* cubic barium titanium oxide: WC calculated energy gap 1.8 eV; vs lab value: band gap = 3.41 eV (thermal gap from high-temperature equilibrium conductivity (above 600 C), conductivity minimum vs PO2)
* ZnCdSeTe (space group P3m1), 3 + 3 superlattice: GGA-PBEsol (remark: doubtful: the gap is so narrow that the bands may be crossed or inverted) calculated energy gap 0.1 eV